| formula | symmetry | theory | g(E_F) [per eV per atom] |
|---|---|---|---|
| MgScSe2 | R-3m | r²SCAN | 0.52 |
| Ti4Ga2CO | No. 164 | r²SCAN | 0.39 |
| LaAu4Zn6 | P-6m2 | r²SCAN | 0.41 |
| Ti6C2O | No. 136 | r²SCAN | 0.50 |